Computed values

According to PBEsol on HSE06+D3(BJ) geometries, an O dangling bond (backed by two Hf) with Cl in place of the O (charge 0; 0.9 Å into the amorphous HfO2 from the interface; nearest its centre are Cl at 0.0 Å, Hf at 2.5 Å and Hf at 2.6 Å) in a stack of amorphous HfO2 film on a monolayer of WSe2 (remark: atoms' shifts narrowly missed their lab check; one small model of the interface) has a defect-induced initial-state Se 3d CLS of a single atom at 3.3 Å from the centre of the defect of -0.04 eV, a defect-induced initial-state O 1s CLS of a single atom at 3.3 Å from the centre of the defect of -0.01 eV, a defect-induced initial-state Se 3d CLS of a single atom at 3.5 Å from the centre of the defect of -0.05 eV, a defect-induced initial-state O 1s binding-energy shift averaged over 2 atoms 3.6 Å from the defect center of 0.02 eV, a defect-induced initial-state O 1s CLS of a single atom at 3.7 Å from the centre of the defect of 0.01 eV and a defect-induced initial-state O 1s CLS of a single atom at 3.8 Å from the centre of the defect of 0.04 eV.